DFT results

- amorphous InGaZnO4 of low density (4.75 g/cm³), Ga atom (neighbours O at 1.80, 1.82, 1.86 and 1.88 Å; nearest metal Ga at 2.75 Å; 4.09 Å from the defect) at interstitial H (charge 0; as H on metal; nearest metals Zn at 1.6 Å, Ga at 3.5 Å, Ga at 4.1 Å, Ga at 4.2 Å and In at 4.4 Å): DFT-r2SCAN (remark: a learned potential made the glass; this form is never the stable one in HSE06) s-orbital spin population in the atom's PAW sphere 0.000 electrons, p-projected spin density integrated over the atomic PAW sphere 0.002 electrons, on-site d spin population (PAW sphere) 0.003 electrons